Simulation summary

Calculations on Fe1 Pt2 (space group I4/mmm) with PBEsol with spin-orbit coupling in second variation yield an orbital magnetic moment of the most magnetic atom (PBEsol) of 0.057 μB.